NaO2Cl (C2/c), (110) surface, 12.9 Å film; DFT (PBEsol); E_vac − E_CBM 2.39 eV
HfZrBiSb, slab model of the (11-20) surface, thickness ~10 Å, As replacing the outermost Bi atoms; DFT (r2SCAN); vacuum work function 3.96 eV
Na2MnGeO4 (Pc), neutral Na vacancy (site 1 of 2), 32-atom cell; DD-RSH-CAM; computed E_LUMO − E_HOMO 2.700 eV; total spin magnetic moment of the cell 19 μ_B; largest local spin magnetic moment μ_spin 4.343 μ_B
tetragonal RuNbO4 (P-42_1m), (100) face, 9.6 Å slab; DFT (r2SCAN); vacuum work function 6.31 eV
hexagonal YbAuSb (P6_3mc), (10-10) face, 12.1 Å slab; DFT (PBEsol); vacuum work function 4.41 eV
rhombohedral NiGaF6 (R-3), (10-10) face, 7.1 Å slab; DFT (r2SCAN); mean distance to the closest neighbouring atom 1.784 angstrom; height difference between the highest and lowest nuclei in the film 8.198 angstrom; minimum atomic pair distance r_min 1.703 angstrom
Hf3Pb (P63/mmc); SevenNet-0 (machine-learned potential); formation energy from the elements -0.02 eV/atom
orthorhombic Al2SSe2 (Imm2), neutral S self-interstitial, 45 atoms per supercell; hybrid DFT (HSE06); max. displacement of host atoms 1.084 angstrom
tetragonal Ti2Au (I4/mmm), (001) face, 22.3 Å slab; DFT (r2SCAN); vacuum work function 4.17 eV
cubic ZnPb3Se4 (Pm-3m); DFT (r2SCAN) (remark: doubtful: the cell and its end members may not have kept one structure); enthalpy of mixing ΔH_mix from the Fm-3m end members PbSe and ZnSe 122.3 meV per atom
hexagonal MgZnSSe (P6_3mc), (10-10) face, 3.5 Å slab; DFT (r2SCAN); computed smallest direct gap 3.356 eV
orthorhombic In5AlP4Sb2 (Pmm2); r²SCAN+D3(BJ); computed maximum bandgap in the neighbourhood of the Fermi energy 0.510 eV; computed E_LUMO − E_HOMO 0.510 eV
MgY2Rh3 (P-3m1), (10-10) surface, 4.0 Å film; r²SCAN+SOC; vacuum work function 3.02 eV
In3Ga4AsSb6 (P1), neutral As-on-Ga antisite (site 1 of 4), 28-atom cell, from the pure elements; r²SCAN+rVV10 (remark: doubtful: it includes the strain energy of another functional's geometry); E_form 1.51 eV
trigonal RbMgCrF6 (P312), Ni substitutional on Cr, site fraction 1/6; DFT (r2SCAN) (remark: doubtful: the run may have ended in a false, metastable or unconverged electronic or spin state); substitution energy 4.71 eV
rhombohedral B4PAsSb2 (R3m), (11-20) face, 7.0 Å slab; HISS; E_vac − E_CBM 4.35 eV
Cu2ZnSiSe4 (Pmn21), In substituting for Zn, 1 in 4; BEEF-vdW; computed maximum bandgap in the neighbourhood of the Fermi energy 0.289 eV; computed E_LUMO − E_HOMO 0.000 eV [observed: undoped Cu2ZnSiSe4 (wurtz-stannite, Pmn21): band gap = 2.2 eV (indirect, E parallel to c, extrapolated to 0 K)]
Ag12InSn3 (P4/mmm), neutral Sn interstitial, 32-atom cell; r²SCAN+SOC; density of electronic states g(E) within roughly 0.4 eV on either side of the Fermi level 0.307 states/eV per atom
tetragonal Fe4CoPt2Ni (P4mm), (110) face, 3.8 Å slab; DFT (PBEsol); magnetic moment 1.90 Bohr magnetons per atom
ZrSn3Se8 (P2/m), sheet, 2 layers; HSE06+D3; computed energy gap 0.79 eV
orthorhombic SbAsS3 (Pnma), Hg substitutional on Sb, site fraction 1/8; rVV10; substitution energy 1.40 eV
tetragonal Pd5SnSi (P4/mmm), Zn substitutional on Si, site fraction 1/4; DFT (r2SCAN); a-axis length 3.997 angstrom; lattice constant c 6.905 angstrom; average distance from the dopant site to its 8 nearest neighbors 2.510 angstrom; atomic volume change ΔΩ/Ω0 0.695 %
Pd3Sb2 (Ibam); DFT (r2SCAN); density of electronic states g(E) within roughly 0.2 eV on either side of the Fermi level 0.390 states/eV per atom
CaGaI3 (C2/m), (110) surface, 19.4 Å film; DFT (r2SCAN); mean distance to the closest neighbouring atom 3.096 angstrom; height difference between the highest and lowest nuclei in the film 18.93 angstrom; minimum atomic pair distance r_min 2.895 angstrom